{"formula": "the gas-phase abstraction WBr5 + GeH3 → WBr4 + GeH3Br", "xc": "ωB97X-D3(BJ)", "net atomic charge of W in the first product by Hirshfeld partitioning [e]": 0.36, "length of the newly formed Ge–Br bond in the second product [Å]": 2.30, "BO_Mayer(Ge–Br) of the new bond in product 2": 1.01, "q_Hirshfeld(Ge) in product 2 [e]": 0.30}